Calculations on LiBaAlF₆ [No. 149] with LDA yield a CBM effective mass of 0.58 m₀. Calculations on Cs₄H₃Br [No. 47] with LDA (remark: doubtful) yield a CBM effective mass of 0.57 m₀.